Computed values

crystal & symmetry & system & functional & remark & smallest-magnitude principal value of the ³³S hyperfine tensor [MHz] & ³³S principal hyperfine coupling constant of intermediate magnitude [MHz] & largest-magnitude principal value of the ³³S hyperfine tensor [MHz] \\
\hline
quartz (silica) & No. 154 & defect pair of the O self-interstitial and substitutional S on the O site (Oᵢ–S(O)), charge -1, spin 1/2, about C1 symmetry, nucleus: S with 1 Si at 2.09 Å and 1 O at 2.40 Å, part of the defect and with the most spin & HSE & this charge is never the stable one; the isotropic part lacks core polarization & -67.9 & -68.9 & 161 \\